Computed values

Task: estimate the r2SCAN molecular dynamics result for the recoil ejection of O from the surface of Ru(0001), with a quarter layer of O in hcp hollows (2×2) (kick 50° from the outward normal at a random open azimuth to the outermost O, which has 3 O-Ru bonds to the surface, 1.01 nm² cell at 0 K) (remark: not checked against measurements).
Answer: estimated outward translational energy of the desorbed O atom after a recoil of 13.49 eV 0.28 eV